First-principles data

amorphous germanium-antimony-selenium-sulfur (23 at.% Ge, 21 at.% Sb, 26 at.% Se and 30 at.% S) was studied in r²SCAN with HSE06's shift (remark: a learned potential made the glass; this method failed a lab check: Tauc gap, between like materials), where its computed Tauc gap energy E_T equals 1.41 eV.